Calculated properties

We ran r2SCAN on Ge5Se2Te3 in R-3m (at 0.5 GPa) and found that its volume is 24.6 Å³ per atom.